Formula; Case; Functional; H-Br distance (forming bond) [Å]; Mayer bond order of the forming H-Br bond
gas-phase protonolysis TS for WBr5 + (CH3)2NNH2 → W(CH3N(CH3)NH)Br4 + HBr; doublet PES; ωB97X-D3(BJ); 1.59; 0.66
transition state for the gas-phase protolysis reaction SiBr3F + HF → SiBr2F2 + HBr; on the singlet potential energy surface; ωB97X-D3(BJ); 1.83; 0.35